Computed values

rev-vdW-DF2//r2SCAN+rVV10 gives the reaction O-H* + HfCl4 → O-HfCl3* + HCl at a full inhibitor layer of butanethiol (bound by BuSH + NH2* → C4H9S* + NH3; 3.8 per nm²), less one molecule per cell, on aminated m-HfO$_{2}$(001) with 3.8 bridging NH$_{2}$/nm² and 3.8 bridging OH/nm² (lateral cell area: 1.06 nm²) (remark: not checked against measurements; the slab has a lower form) a ΔE$_{rxn}$ (separated reactants → separated products) of -0.10 eV.
r2SCAN+rVV10 gives the reaction Hf(NMe2)4 → C8H23HfN4* + H* (by C-H scission; Hf(NMe2)4 = tetrakis(dimethylamido)hafnium) at a full inhibitor layer of butanethiol (bound by BuSH → C4H9S* + ½ H2; 5.9 per nm²), less one molecule per cell, on clean (100) facet of Cu (lateral cell area: 1.01 nm²) (remark: not checked against measurements; a product has no bond to the surface, and might desorb; the reference layer relaxed to a lower form) a reaction energy from the separated reactants to the adsorbed products of 0.65 eV.